## HfSiO4 (Cmmm)
HSE03 results
calculated minimum direct band gap: 3.266 eV

## ordered Si$_{0.5}$Ge$_{0.5}$ (Ama2), uniaxial [100] strain of +0.8%
GFN1-xTB (tight binding) results
cell volume per atom: 23.2 Å³/atom

## In$_{5}$Al$_{2}$N$_{7}$ (C2), (001) in-plane biaxial strain of -1.6%
PBEsol results
a-axis lattice constant: 10.59 Å
cell length b: 4.724 Å
c lattice constant: 7.711 Å
D$_{calc}$: 6.318 g/cm3
mean nearest-neighbour (NN) spacing: 1.997 Å
shortest bond length from In to its first coordination sphere: 2.126 Å

## Hf$_{4}$Zr$_{3}$N$_{7}$ (R-3m)
PET-OMAD-S (machine-learned potential) results
remark: without LO-TO splitting
top zone-centre optical mode: 566 1/cm

## rock-salt TaC (Fm-3m)
revPBE results
density of states within about 0.2 eV of the Fermi energy: 0.320 states/eV per atom
average electron speed at the Fermi level: 9.536 10⁵ m/s

## WS2, sheet
HSE06 results
EA: 3.58 eV

## WMo$_{5}$N$_{6}$ (C2/m), [100]–[001] shear strain: +2.25%
PET-OMAD-S (machine-learned potential) results
strain energy per atom: 4.604 meV atom⁻¹
shear stress: 6.591 GPa

## CoAg (P2/m)
EAM (force field) results
incompressibility: 153 GPa